We ran PET-OMat-S (machine-learned potential) on the (0001) surface of NpI3 in P63/m (6.8 Å film) (remark: not the ground state) and found that its surface energy is 0.2 J/m2. We ran DFT (PBEsol) on Te-site Cl in kotulskite (palladium monotelluride) in P6₃/mmc, #194 (1 out of 24) (remark: doubtful) and found that its density of states within about 0.4 eV of the Fermi level is 0.441 states/eV per atom. When La₄Cs₄Se₃STe₄ in R3m, #160 is calculated with DFT (PBEsol), the electron effective mass is 0.55 m_e. We ran DFT (PBEsol) on a (100)-oriented surface of Ag₂TeI₄ in I4/m, #87 (film 12.0 angstroms in thickness) and found that its electron affinity is 5.0 eV. When Ni-site Au in Rb₂Co₂NiS₄ in Fmmm, #69 (1 out of 4) is calculated with r2SCANh, the net spin moment of the cell is 9 μB. We ran rev-vdW-DF2 on Tl₃AgAl₂F₁₀ in Pmm2, #25 and found that its density is 5.253 g/cm³, its mean distance to the nearest neighbour is 1.994 Å, its lattice constant a is 6.102 Å, its lattice constant b is 6.317 Å, its lattice constant c is 7.913 Å and its mean distance from Tl to its 4 nearest neighbours is 2.737 Å. When BaOsO3 in Pm-3m is calculated with DFT (LDA), the density of states within about 0.4 eV of the Fermi level is 0.640 states/eV per atom and the largest spin moment on one atom is 0.000 μB. We ran DFT (LDA) on LiSr₂AgO₄ in P4/mmm, #123 and found that its calculated widest gap near the Fermi level is 0.718 eV and its calculated gap between filled and empty levels is 0.718 eV. We ran DFT (r2SCAN) on Si-site Pb (4-fold site) in Ca₂Ni₄AlSi₃ in C222, #21 (1 out of 9) and found that its lattice constant a is 5.665 Å, its lattice constant b is 5.678 Å, its lattice constant c is 9.793 Å, its mean distance from the doped site to its 4 nearest neighbours is 2.615 Å and its change in volume per atom is 3.234 %. We ran PBEsol+DMFT on a (101̄1)-oriented surface of RuCo₆ in R3̄, #148 (film 8.3 angstroms in thickness) and found that its largest lasting moment of a d shell in the paramagnet is 1.516 μB, its largest instantaneous moment of a d shell is 1.859 μB and its mass enhancement of the quasiparticles is 2.970. When Sc-site Mg (next to 9 Ag and 1 Au) in Sc₂AuAg₃ in P4mm, #99 (1 out of 8) is calculated with DFT (r2SCAN), the lattice constant a is 3.526 Å, the lattice constant c is 8.884 Å, the mean distance from the doped site to its 10 nearest neighbours is 2.898 Å and the change in volume per atom is -0.398 %. We ran r2SCAN+rVV10 on Cu-site Pd in La₅CuBi₃ in P6₃/mcm, #193 (1 out of 4) and found that its substitution energy is -1.4 eV. We ran N12 on a (001) film of Cr2Rh5 (about 10 Å thick ({11-23} on the underlying hexagonal axes), with Ni for the outermost Rh) and found that its work function is 4.1 eV. Experiment gives AlN (P63mc) a band gap of 5.9 eV. We ran evGW0@r2SCAN on wurtzite aluminum nitride and found that its calculated widest gap near the Fermi level is 6.290 eV and its calculated gap between filled and empty levels is 6.290 eV. When Cr₂Al₃ in P4₁32, #213 is calculated with DFT (PBEsol), the Poisson's ratio (Hill average) is 0.306, the longitudinal speed of sound in a polycrystal is 7.418 km/s, the transverse speed of sound in a polycrystal is 3.923 km/s and the elastic Debye temperature is 549.3 K. We ran hybrid DFT (HSE06) on Te-site As (next to 6 Li and 3 Na) in NaLiTe in P6̄2m, #189 (1 out of 9) and found that its calculated widest gap near the Fermi level is 2.230 eV, its net spin moment of the cell is 1 μB and its largest spin moment on one atom is 0.281 μB. When Ti-site Sc (site 2 of 2) in Zr₂Ti₃C₅ in Immm, #71 (1 out of 15) is calculated with hybrid DFT (HSE06), the density of states within about 0.4 eV of the Fermi level is 0.118 states/eV per atom. We ran DFT (PBEsol) on Al-site Zn (next to 4 Al, 2 Nb and 6 Ti) in Ti₂NbAl₃ in Cmmm, #65 (1 out of 18) and found that its substitution energy is 0.4 eV. When a (001)-oriented surface of CsNaMgO₂ in C2/c, #15 (film 9.7 angstroms in thickness) is calculated with r2SCAN+rVV10 (remark: doubtful: it includes the strain energy of another functional's geometry), the surface energy is 0.9 J/m2. When KLi₂AgI₄ in Aem2, #39 is calculated with DFT (PBEsol), the elastic Debye temperature is 71.73 K. When the (100) surface of LiSrBi in Pnma (8.1 Å film) is calculated with DFT (r2SCAN), the electron affinity is 3.2 eV. We ran hybrid DFT (HSE06) on P-site S in BaPd₂P₄ in I4/mmm, #139 (1 out of 16) and found that its substitution energy is 0.5 eV. When Al4Si2SeS in I-4 is calculated with MS-PBEl, the formation energy is -0.3 eV/atom. We ran DFT (PBEsol) on Sr₄AuGa in P4/mmm, #123 and found that its calculated band gap is 0.0 eV. When Hf₆NO in R3̄, #148 is calculated with DFT (r2SCAN), the density of states within about 0.2 eV of the Fermi level is 0.407 states/eV per atom. We ran hybrid DFT (HSE06) on a (112̄0)-oriented surface of KZnP in P6₃/mmc, #194 (film 8.1 angstroms in thickness) and found that its ionization potential is 4.2 eV. When HfTaMn₂ in Fm3̄m, #225 is calculated with DFT (r2SCAN), the magnetic moment is 0.1 μB/atom. We ran r2SCAN+SOC on Mg4YPt2 in P42/mnm and found that its density of states within about 0.4 eV of the Fermi level is 0.492 states/eV per atom. When Se substituting for Bi (3-fold site) in BiAt in C2/m (1 in 12) is calculated with DFT (LDA) (remark: doubtful), the substitution energy is 0.0 eV. When a (010)-oriented surface of MgAl₂GeO₆ in C2/c, #15 (film 10.2 angstroms in thickness) is calculated with DFT (r2SCAN), the electron affinity is 3.5 eV. When Cl-site O (site 3 of 3) in AtCl₃ in Cmc2₁, #36 (1 out of 24) is calculated with HSE06+D3(BJ) (remark: doubtful), the calculated widest gap near the Fermi level is 1.127 eV. When Si-site Pt (site 3 of 3) in beta′-Mg₉Si₅ (1 out of 10) is calculated with r2SCAN+rVV10, the density of states within about 0.4 eV of the Fermi level is 0.228 states/eV per atom.